r2SCAN meta-GGA gives InGa3P2As2 (P-4m2) an elastic Debye temperature of 352.9 K.

GGA-PBEsol gives Cs3ReO4 (I-42m) an elastic Debye temperature of 161.8 K.

GGA-PBEsol predicts that TiZn2Sn (P4/mmm) has an elastic Debye temperature of 378.1 K.

HSE06 hybrid DFT predicts that TiCuGa2 (P4/mmm) has an elastic Debye temperature of 435.3 K.

GGA-PBEsol predicts that Y2Se3 (C2/m) has an elastic Debye temperature of 262.4 K and a hole mass (harmonic mean over directions) of 0.461 m_e.

GGA-PBEsol gives Mg2Cd4ZnTe7 (R3m) an elastic Debye temperature of 170.6 K.

r2SCAN meta-GGA gives La2Ni2Al (Immm) an elastic Debye temperature of 227.4 K.

GGA-PBEsol gives Rb4HFBr2 (P2/m) an elastic Debye temperature of 158.6 K.

r2SCAN meta-GGA gives PbTa2O6 (C2/m) an elastic Debye temperature of 329.1 K.

GGA-PBEsol gives SrCaRh2Zn (Imm2) an elastic Debye temperature of 259.6 K.

HSE06 hybrid DFT gives HgMg4S5 (I-4m2) an elastic Debye temperature of 291.2 K.

GGA-PBEsol predicts that Ca4AsSbO (I4mm) has an elastic Debye temperature of 362.5 K.